We ran rev-vdW-DF2 on cyclo[CCH(O)CHCHCHCH]* → cyclo[CCCH(O)CHCHCH]* + H* on Ru(10-11) and found that its C-H separation at the saddle point for the dissociating bond is 1.58 Å, its TS imaginary mode frequency with a frozen slab (absolute value) is 929 cm-1, its net charge on the adsorbate at the saddle point (Bader partitioning) is -1.25 e and its ZPVE correction to the forward barrier height is -0.15 eV.